Computed values

We ran HSE06 on r²SCAN geometries on AlP (F-43m) with Si on 6.25% of the Al sites (1.5×10²¹ cm⁻³) (periodic array of neutral dopants, at the undoped r2SCAN lattice, no spin-orbit coupling) (remark: not checked against measurements) and found that its Fermi level above the conduction band edge (undoped host with as many electrons in jellium) is 0.548 eV. We ran r²SCAN on InAlP₂ (P-4m2) with 1.56% of the P sites occupied by S (3.4×10²⁰ cm⁻³) (long-range-ordered alloy, regularly spaced neutral dopants, constrained to the pristine r2SCAN cell, no SO coupling) (remark: not checked against measurements; the sampled k-points may miss some valleys) and found that its Fermi level above the conduction band edge (undoped host with as many electrons in jellium) is 0.182 eV. We ran TASK on r²SCAN geometries on AlP (F-43m) with Sn on 3.12% of the Al sites (7.6×10²⁰ cm⁻³) (periodic array of neutral dopants, at the undoped r2SCAN lattice, no spin-orbit coupling) (remark: not checked against measurements) and found that its Fermi level above the conduction band edge is 0.341 eV. We ran LAK on r²SCAN geometries on heavily doped InGaZnO₄ (R3m) in which 1.4×10²¹ lanthanum atoms per cm³ replace 11.1% of the zinc atoms (Ga and Zn ordered into separate layers, periodic impurities in the neutral charge state, lattice vectors from r2SCAN before doping, SOC off) (remark: not checked against measurements) and found that its Fermi level above the conduction band edge (undoped host with as many electrons in rigid bands) is 1.309 eV and its density of states at the Fermi level (undoped host with as many electrons in rigid bands) is 2.1e+21 per eV per cm³.